Calculated properties

compound	symmetry	method	remark	energy of mixing from AlP and AlSb in the F-43m structure [meV/atom]
Al4SbP3	P-43m	r2SCAN	doubtful: it includes the strain energy of another functional's geometry	63.99